r2SCAN+rVV10 gives La4BiSb2Se in P2/m a volume-normalised absorption cross-section of a small spherical particle in water over 400–700 nm of 11 μm²/μm³ and a volume-normalised absorption cross-section of a small spherical particle in water over 700–1350 nm of 3.4 μm²/μm³.
r2SCAN gives AgAl6Ga2 in C2/c a volume-normalised absorption cross-section of a small spherical particle in water over 400–700 nm of 4.5 μm²/μm³ and a volume-normalised absorption cross-section of a small spherical particle in water over 700–1350 nm of 1.3 μm²/μm³.
r2SCAN gives CaCuP in P63/mmc a volume-normalised absorption cross-section of a small spherical particle in water over 400–700 nm of 8.8 μm²/μm³ and a volume-normalised absorption cross-section of a small spherical particle in water over 700–1350 nm of 0.05 μm²/μm³.
r2SCAN predicts that Ag4As2Ca in R-3m has a volume-normalised absorption cross-section of a small spherical particle in water over 400–700 nm of 12 μm²/μm³ and a volume-normalised absorption cross-section of a small spherical particle in water over 700–1350 nm of 2.0 μm²/μm³.
r2SCAN predicts that CuY2Zn16 in R3m has a volume-normalised absorption cross-section of a small spherical particle in water over 400–700 nm of 10 μm²/μm³ and a volume-normalised absorption cross-section of a small spherical particle in water over 700–1350 nm of 4.9 μm²/μm³.
r2SCAN gives La2IrPt in P21/m a volume-normalised absorption cross-section of a small spherical particle in water over 400–700 nm of 11 μm²/μm³ and a volume-normalised absorption cross-section of a small spherical particle in water over 700–1350 nm of 5.3 μm²/μm³.
r2SCAN predicts that AlIrSr in P4/nmm has a volume-normalised absorption cross-section of a small spherical particle in water over 400–700 nm of 19 μm²/μm³ and a volume-normalised absorption cross-section of a small spherical particle in water over 700–1350 nm of 4.3 μm²/μm³.
r2SCAN predicts that GaIn in Pmmn has a volume-normalised absorption cross-section of a small spherical particle in water over 400–700 nm of 3.3 μm²/μm³ and a volume-normalised absorption cross-section of a small spherical particle in water over 700–1350 nm of 0.87 μm²/μm³.